DFT results

Formula	Symmetry	Case	Theory	Remark	Result
Al	Fm$\bar{3}$m	Ru_Al at the (111) intrinsic stacking fault	PBEsol on rescaled r2SCAN geometries (VASP)	not checked against measurements; the reference site may not be converged	E$_{seg}$ at the site nearest the fault plane, negative for binding 0.108 eV; E$_{seg}$ at the most stable site near the fault, negative for binding -0.085 eV
electron-induced cleavage of a free SiCl(NCO) molecule into neutral SiCl, the NCO⁺ fragment ion and 2 outgoing electrons	-	-	B2GP-PLYP-D3(BJ)//ωB97X-D3(BJ)	not checked against measurements	0 K thermochemical threshold energy 16.52 eV
MgO	-	sodium interstitial (Na$_\text{i}$), Δμ$_{i}$ = 0 for all elements, relative to the elemental phases	hybrid DFT (HSE06)	a lower state may be missing; not checked against measurements	ΔH$_{f}$ (E$_{F}$ = E$_{VBM}$ + E$_{g}$/2) 6.47 eV; equilibrium charge state for a mid-gap Fermi level 1 e; defect formation energy ΔH$_{D}$,q (q = +1, E$_{F}$ = E$_{V}$) 3.20 eV
two-atom system of uncharged S and Te in free space	-	energy: CM frame, scattering: classical, potential: repulsive part, state: lowest found	scalar-relativistic Hartree-Fock	not checked against measurements	momentum-transfer cross section at 100 eV 4.53 Å²; momentum-transfer cross section at 300 eV 2.65 Å²; momentum-transfer cross section at 1000 eV 1.35 Å²
a free-standing (010) film of 12 cation layers cut from polar orthorhombic (Pca21) ZrO2	-	polar axis c, bare	r2SCAN+rVV10	this method missed its lab check	interlayer relaxation between cation layers 1 and 2 relative to the bulk (numbered from the surface, averaged over both faces) -3.5 %; interlayer relaxation between cation layers 2 and 3 relative to the bulk (numbered from the surface, averaged over both faces) 0.3 %; interlayer relaxation between cation layers 3 and 4 relative to the bulk (numbered from the surface, averaged over both faces) -0.4 %; interlayer relaxation between cation layers 4 and 5 relative to the bulk (numbered from the surface, averaged over both faces) 0.1 %; interlayer relaxation between cation layers 5 and 6 relative to the bulk (numbered from the surface, averaged over both faces) 0.0 %; interlayer relaxation between cation layers 6 and 7 relative to the bulk (numbered from the surface, averaged over both faces) 0.1 %
thermal ALD of CoSi$_{2}$ on its own Si-terminated (111) face with the Co(iPr2AMD)2 half-cycle followed by the Si$_{3}$H$_{8}$ half-cycle	-	doses: 10 Pa for 2 s then 100 Pa for 10 s, with 5 s purges, iPr-amd: N,N'-diisopropylacetamidinate	a mean-field microkinetic model on optB88-vdW//rev-vdW-DF2 (worse than guessing on published processes)	this model missed its lab check; growth from the precursor alone may be false; the precursor already loosens a ligand as it lands; the model has no sink for the precursor's carbon, so any that stays limits growth; saturation is unsure, as dense layers rebuild the surface; unlimited, CVD-like growth from an endless supply of gas, with solid C favoured	net Co atom uptake per ALD cycle at 300 °C 1.8 atoms/nm²; net Si atom uptake per ALD cycle at 300 °C 3.6 atoms/nm²
two-atom system of uncharged Li and Zn in free space	-	most stable electronic state found, E = 0 for the dissociated atoms	scalar-relativistic r2SCAN	not checked against measurements	V(r = 0.07 Å) 10996.1 eV; V(r = 0.1 Å) 6443.1 eV; V(r = 0.125 Å) 4499.4 eV; V(r = 0.15 Å) 3283.9 eV; V(r = 0.2 Å) 1883.6 eV; V(r = 0.25 Å) 1155.1 eV
interstitial H atom in the vicinity of the a-HfO$_{2}$/a-Al$_{2}$O$_{3}$ interface	-	depth of 1.4 Å in amorphous Al$_{2}$O$_{3}$ from interface 2, 1 O neighbor(s) in charge state +1, 2 Hf neighbor(s) in charge state -1	HISS	one site in one model; a metastable level in HSE06; the H stays a proton, with its electrons on the stack's own atoms; the same calculation in HSE06 missed its lab check	thermodynamic charge-state transition energy (+1/0) measured from the valence band top of amorphous HfO$_{2}$ 5.18 eV